First-principles data

| Crystal | Space group | Functional | Result |
|---|---|---|---|
| trigonal Si6GeSn5 | P3m1, #156 | GFN1-xTB (tight binding) | elastic constant C44 17.67 GPa; Poisson's ratio (Hill average) 0.358; Vickers hardness (empirical estimate) 2.914 GPa; longitudinal speed of sound in a polycrystal 4.473 km/s; transverse speed of sound in a polycrystal 2.104 km/s; elastic Debye temperature 236.5 K |
| rhombohedral Cu3NiAl4 | R3, #146 | PET-OMat-S (machine-learned potential) | elastic constant C44 29.60 GPa; Poisson's ratio (Hill average) 0.410; longitudinal speed of sound in a polycrystal 5.273 km/s; transverse speed of sound in a polycrystal 2.058 km/s; elastic Debye temperature 293.8 K |